formula & space group & case & theory & remark & result \\
\hline
organosilica glass (SiCOH) with equimolar CH3 and Si (model composition Si$_{22}$C$_{22}$O$_{33}$H$_{66}$) & - & reaction Si-CH3 + NH3 → Si-NH2 + CH4 of one molecule with one Si-CH3 bond, at the bond with the most stable TS found & r2SCAN on r2SCAN+rVV10 geometries & barely checked against measurements; the glass is a bond-switching model; probably about 0.2 eV too low, to judge by coupled cluster on molecules; the molecule may have easier ways to react & E$_{a}$ (from the molecule's lowest state next to the bond) 1.97 eV \\
otherwise clean (10-10)-oriented GaN surface & - & reaction SiH3* + H* → SiH2* + H2(g) (elimination from an adsorbed fragment; the group's H leaves with the other site's H) at two bonded surface atoms (Ga-H and N-SiH3), 1.32 nm² simulation cell & RPBE//r2SCAN+rVV10 & not checked against measurements & reaction energy including product desorption 1.91 eV; energy of reaction to the adsorbed products (desorption not included) 1.90 eV; desorption energy of the gas-phase product 0.01 eV \\
low-density a-InGaZnO$_{4}$ (ρ = 5.24 g/cm³) & - & O atom (bonded to 1 In, 1 Ga and 1 Zn at 1.83 to 2.05 Å), quenched sample no. 3, free of defects & DFT (r2SCAN) & such values missed their lab check; a learned potential made the glass & ¹⁷O NMR quadrupolar coupling parameter C_Q 4.91 MHz; quadrupolar asymmetry 0.26 \\
CH$_{3}$Br/t-WSi$_{2}$(112) (Si-terminated) & - & - & detailed balance with unit sticking on optB88-vdW//rev-vdW-DF2 & the same calculation in rev-vdW-DF2 missed its lab check on binding energies & log10 k$_{des}$ (s⁻¹) at 200 °C 10.2; log10 k$_{des}$ (s⁻¹) at 300 °C 10.9; log10 k$_{des}$ (s⁻¹) at 400 °C 11.3 \\
the gas-phase ion-pair formation e⁻ + SbF5 → SbF4⁺ + F⁻ + e⁻ & - & - & ωB97M-V//ωB97X-D3(BJ) & not checked against measurements & 0 K thermochemical limit for the reaction 10.77 eV \\
(211) cubic RuAl surface & Pm-3m & Ru atom 0.03 Å beneath the outermost atom of a relaxed 1×1 slab, Ru–Al-terminated on both sides, thickness 15.8 Å, interlayer spacing 1.22 Å at the cleavage plane & DFT (r2SCAN) & r2SCAN probably overstates the clean faces' magnetism & vertical shift from the bulk lattice site (positive towards the vacuum) -0.12 Å; in-plane displacement from the bulk position 0.07 Å; Bader charge -1.49 e; minimum Ru-Al distance 2.503 Å; site-resolved magnetic moment 0.78 Bohr magnetons \\
scission of surface-bound CH$_{3}$C(O)CHC(O)O into surface-bound CH$_{3}$C(CH)O and CO$_{2}$ on Cu(111) & - & - & harmonic transition-state theory on rev-vdW-DF2 & this method missed its lab check on barriers & log10(k$_{1}$/s⁻¹), forward step, T = 200 °C 6.0; log10(k$_{1}$/s⁻¹), forward step, T = 300 °C 7.4; log10(k$_{1}$/s⁻¹), forward step, T = 400 °C 8.4; log10 of the backward rate constant in site⁻¹ s⁻¹ at 300 °C and unit coverages 5.7 \\
MoF$_{6}$* + H* → MoF$_{5}$* + HF* on Mo(110) (10.7 H/nm² precoverage) & - & periodic surface cell of 1.12 square nanometres & harmonic transition-state theory on rev-vdW-DF2 & this method missed its lab check on clean surfaces' barriers; a bond is so stretched that an adsorbate may be little more than its pieces; an adsorbed state may be short-lived; a ligand has nearly left the adsorbed molecule; may be too fast, as any rise to the separated fragments isn't counted & log₁₀(k$_{1}$/s⁻¹), forward step, per site with θ = 1 for each adsorbed reactant, T = 200 °C -0.3; log₁₀(k$_{1}$/s⁻¹), forward step, per site with θ = 1 for each adsorbed reactant, T = 300 °C 1.9; log₁₀(k$_{1}$/s⁻¹), forward step, per site with θ = 1 for each adsorbed reactant, T = 400 °C 3.5 \\
CoH adsorbed on Si-terminated CoSi2(111) & - & - & rev-vdW-DF2 & this method missed its lab check & energy of formation from Co(s) and H$_{2}$(g) -0.45 eV \\
amorphous mixed oxide of indium, gallium and zinc in the atomic proportions 2:1:1 & - & In atom (neighbours O at 2.08, 2.09, 2.12, 2.17 and 2.22 Å; nearest metal Zn at 3.02 Å; 2.47 Å from the defect) at an O vacancy (charge +2; the missing O was bonded to 2 In and 2 Ga; nearest metals In at 2.2 Å, In at 2.5 Å, Ga at 2.5 Å, Ga at 2.6 Å and In at 3.0 Å) & HSE06 on r2SCAN geometries & such values missed their lab check, which had only other elements; a learned potential made the glass; includes a lasting rearrangement of the glass & QCC C_Q for In-115 -173 MHz; quadrupolar asymmetry 0.18 \\
interstitial hydrogen in amorphous indium zinc oxide (In:Zn = 2:1) & - & site-averaged & HSE06 (relaxed in HSE06) & a learned potential made the glass; not checked against measurements; some of its traps are shallow in r2SCAN, and may ionise in a larger cell & ΔE(hydride → OH beside 2 trapped e⁻, q = -1) -0.58 eV \\
amorphous Si$_{36}$N$_{22}$C$_{28}$H$_{54}$ (SiCN:H, [H] = 39 at.%) & - & one NH3 molecule, in the limiting constriction of one cell, whose centre lies 1.84 Å from the nearest atom of the undistorted network, shortest contact 1.97 Å for H···H & transition-state theory on r2SCAN+rVV10 & not checked against measurements; the glass is a bond-switching model; uncertain by an order of magnitude or more; a real film may be far more permeable & log10 permeability coefficient (mol m⁻¹ s⁻¹ Pa⁻¹) for that cell at 200 °C, dilute gas -14.9; log10 permeability coefficient (mol m⁻¹ s⁻¹ Pa⁻¹) for that cell at 400 °C, dilute gas -14.6 \\
amorphous HfO2 with 6.7 OH per nm² & - & reaction Hf(NMe2)4 → HfC8H24N4(H)* (in which the surface's O-H bond parts, with what it took from the surface in brackets; Hf(NMe2)4 = tetrakis(dimethylamido)hafnium) at a full inhibitor layer of butanethiol (bound by BuSH + OH* → C4H9S* + H2O; 3.3 per nm²), 1.19 nm² cell, gas at 10 Pa & transition-state theory on HSE06-D3(BJ)//r2SCAN+rVV10 & not checked against measurements; one patch of a glass that a learned potential made; the product can fall back, so it assumes a further step that takes 1 s; with estimated vibrations & lg(r$_{net}$ / s⁻¹) per site, competing pathways excluded, T = 150 °C -2.9; lg(r$_{net}$ / s⁻¹) per site, competing pathways excluded, T = 250 °C -6.4; lg(r$_{net}$ / s⁻¹) per site, competing pathways excluded, T = 350 °C -8.7 \\
amorphous mixed oxide of indium, gallium and zinc in the atomic proportions 3:1:2 & - & O atom (bonded to 4 In; 2.35 Å from the defect) at an O vacancy (charge 0; the missing O was bonded to 3 In and 1 Zn; nearest metals Zn at 1.5 Å, In at 2.0 Å, In at 2.4 Å, In at 2.7 Å and In at 3.4 Å) & DFT (r2SCAN) & such values missed their lab check; a learned potential made the glass; includes a lasting rearrangement of the glass & ¹⁷O NMR quadrupolar coupling parameter C_Q 1.84 MHz; quadrupolar asymmetry 0.77 \\
orthorhombic ordered Hf$_{0.5}$Zr$_{0.5}$O$_{2}$ & Cmmm & Au incorporated on the Zr sublattice (AuZr) & hybrid DFT (HSE06) & spin-orbit coupling matters here, and is left out; less sure for a partly filled d or f shell; the host's gap may be too narrow & charge-state transition level (+1/-1) referenced to the VBM 1.76 eV; charge-state transition level (+1/-1) under the CBM 3.55 eV; charge-state transition level (-1/-2) referenced to the VBM 2.81 eV; charge-state transition level (-1/-2) under the CBM 2.51 eV; charge-state transition level (-2/-3) referenced to the VBM 3.48 eV; charge-state transition level (-2/-3) under the CBM 1.84 eV \\
dissociation of GaFCl into GaF and Cl in the gas phase & - & - & CCSD(T)//ωB97X-D3(BJ) & not checked against measurements & dissociation energy at 0 K 1.79 eV \\
α-cristobalite SiO2(101) with 4.9 single silanols per nm² & - & Si atom (in C4H11NSi; bonded to H and N, and to O of the surface) of the adsorbed product of the step O-SiH2(NEt2)* + H → O-SiH(NEt2)* + H2 (earlier: SiH2(NEt2)2 binds at O-H and loses NEt2 as HNEt2), coverage 0.61 per nm² & r2SCAN ΔSCF on r2SCAN+rVV10 geometries & not checked against measurements; the product may have lower forms & core-level Si 2p3/2 binding-energy shift (relative to Si bonded to 2 H and 2 N in gaseous SiH2(NEt2)2) 0.94 eV; initial-state part of the Si 2p3/2 shift (relative to Si bonded to 2 H and 2 N in gaseous SiH2(NEt2)2) 1.67 eV; final-state (screening) part of the Si 2p3/2 shift (relative to Si bonded to 2 H and 2 N in gaseous SiH2(NEt2)2) -0.73 eV \\
near-interface oxygen vacancy in a-Al$_{2}$O$_{3}$/a-InGaZn$_{4}$O$_{7}$ & - & 0.2 Å deep in the a-Al$_{2}$O$_{3}$ layer measured from interface 1, bonded to 1 Al, 1 Ga and 2 Zn & hybrid DFT (HSE06) & one site in one model; a metastable level; a nearby site is lower; a lower state of another sort isn't counted; not converged with the cell's size; this method missed its lab check & (+1/0) charge transition level above the a-InGaZn$_{4}$O$_{7}$ VBM 2.21 eV; thermodynamic transition level (+1/0), energy below the conduction band minimum of amorphous InGaZn$_{4}$O$_{7}$ 0.27 eV; (+1/0) charge transition level above the a-Al$_{2}$O$_{3}$ VBM 2.07 eV; thermodynamic transition level (+1/0), energy below the conduction band minimum of amorphous Al$_{2}$O$_{3}$ 3.37 eV \\
a free-standing (100) film of 6 cation layers cut from θ (C2/m) Al2O3 & - & indexed on a 11.8 × 2.9 × 5.6 Å cell, bare & one-shot HSE06 on r2SCAN+rVV10 orbitals and geometries & this method missed its lab check; the k-mesh can miss a band edge & bulk-referenced ionization potential (average of the two surfaces) 7.88 eV \\
gas-phase reaction BH2N(CH3)2 → BH2NCH3 + CH3 & - & - & ωB97M(2)//PBE0-D3(BJ) & not checked against measurements & molar enthalpy of reaction at 298 K 383.1 kJ mol⁻¹ \\
an isolated pair of neutral C and Ba atoms & - & lowest electronic state found, relative to the separate atoms & scalar-relativistic ωB97M-V & not checked against measurements & interatomic potential at 1.6 Å 1.379 eV; interatomic potential at 1.8 Å -0.966 eV; interatomic potential at 2 Å -1.816 eV \\
gas-phase dissociative electron attachment e⁻ + AlHMeCl → AlHCl⁻ + CH3 & - & - & B2GP-PLYP-D3(BJ)//ωB97X-D3(BJ) & not checked against measurements & 0 K thermochemical limit for the reaction 1.98 eV \\
the gas-phase reaction TeHBr → TeH + Br & - & - & r2SCAN-D4//PBE0-D3(BJ) & spin-orbit coupling is treated only roughly & BDE at 298 K 203.1 kJ mol⁻¹ \\
HF-assisted hydrolysis of the Si–Si bond in the silicon cluster model SiH(SiH$_{3}$)$_{2}$-SiH$_{3}$ in aqueous solution & - & 1 M etchant, +3 explicit H2O, direct reaction, no adduct formed & DLPNO-CCSD(T)/CBS//B3LYP-D4 plus ωB97M-V/SMD solvation & this method missed its lab check & reactant-complex free energy at 25 °C, referenced to the free reactants 32.8 kJ mol⁻¹; ΔG(separated reactants → TS, 25 °C) for concerted Si–O formation, Si–Si cleavage and 5 H transfers 175.3 kJ mol⁻¹; ΔG$_{PC}$ relative to isolated reactants (T = 25 °C) -15.6 kJ mol⁻¹ \\
otherwise clean (11-20)-oriented AlN surface & - & reaction NH3(g) + H* → NH2* + H2(g) (exchange with a surface group; the molecule's H atom bonds to the surface group's H atom, and the rest of the molecule stays on the surface) at a surface Al atom, 1.07 nm² simulation cell & RPBE//r2SCAN+rVV10 & not checked against measurements & adsorption energy before reaction, E(adsorbed) − E(separated) -1.51 eV; energy change on going from the separated reactants to the separated products -0.46 eV; reaction energy from separated reactants to adsorbed products, before desorption -0.47 eV; desorption energy of the gas-phase product 0.01 eV \\
gaseous Mn(CO)5⁺ & - & singlet, cation of: pentacarbonylmanganese & ωB97M-V//ωB97X-D3(BJ) & - & electronic energy difference (triplet minus singlet) 0.42 eV \\
surface reaction CH$_{2}$NH_ads → CH$_{2}$N_ads + H_ads on NiSi(010) terminated by both Ni and Si atoms (axis convention b < a < c) & - & - & harmonic transition-state theory on rev-vdW-DF2 & this method missed its lab check on barriers & log10(k$_{1}$/s⁻¹), forward step, T = 200 °C -2.9; log10(k$_{1}$/s⁻¹), forward step, T = 300 °C -0.1; log10(k$_{1}$/s⁻¹), forward step, T = 400 °C 1.9; log10 of the backward rate constant in site⁻¹ s⁻¹ at 300 °C and unit coverages 3.2; log₁₀ of the surface reaction probability per collision from the gas phase at 300 °C 0.0 \\
SiBrCl(ads) → SiCl(ads) + Br(ads) on Si-terminated NbSi$_{2}$(10-12) & - & - & harmonic transition-state theory on r2SCAN+rVV10//rev-vdW-DF2 & the same calculation in rev-vdW-DF2 missed its lab check on barriers; the saddle has no imaginary mode on a rigid slab; the surface itself rearranges & log10(k$_{1}$/s⁻¹), forward step, T = 200 °C 12.2; log10(k$_{1}$/s⁻¹), forward step, T = 300 °C 12.2; log10(k$_{1}$/s⁻¹), forward step, T = 400 °C 12.2; log10 of the backward rate constant in site⁻¹ s⁻¹ at 300 °C and unit coverages 3.2 \\
cubic BN & F-43m & Ta incorporated on the B sublattice (TaB), +2 charge state, excluding phonon scattering by free carriers & PBEsol (partly with r2SCAN force constants) + T-matrix and Boltzmann transport & the same calculation in r2SCAN missed its lab check on dopants that give free carriers; the defect's scattering is probably a little low; from a small supercell, whose images affect the defect strongly & κ$_{L}$ at room temperature with 1 × 10¹⁷ defects/cm³ 859 W/(m K); phonon heat conductivity for 1 × 10¹⁸ defects per cubic centimetre at room temperature 823 W/(m K); phononic thermal conductivity at room temperature with 1 × 10¹⁹ defects per cubic centimetre 630 W/(m K); lattice thermal conductivity at room temperature for a defect concentration of 1 × 10²⁰ cm⁻³ 248 W/(m K); lattice part of the thermal conductivity at room temperature with 1 × 10²¹ defects per cm³ 50.7 W/(m K) \\
gaseous BiBr3 & - & from the crystal with space group P21/c, 4 formula units per primitive cell & rev-vdW-DF2 & the crystal's bond lengths may be wrong, to judge by measurements & total dipole moment μ$_{tot}$ 3.19 D; lowest harmonic vibrational wavenumber 60 cm^-1; Bi-Br bond length (avg.) 2.610 Å \\
gas-phase dissociation PH(iPr)⁺ (rearranged) → PH + iPr⁺ & - & - & ωB97M-V//ωB97X-D3(BJ) & not checked against measurements & 0 K dissociation energy 2.28 eV \\
rutile SnO$_{2}$ & P4$_{2}$/mnm & Ni interstitial defect (Ni$_\text{i}$), growth conditions chosen to minimise the dopant's formation energy, Ni chemical potential 0 eV referenced to the element & r2SCAN with HSE06 band edges & a lower state may be missing; an unsure finite-size correction; not checked against measurements & defect formation energy of the +3 charge state for E$_{F}$ at the valence band edge -4.25 eV \\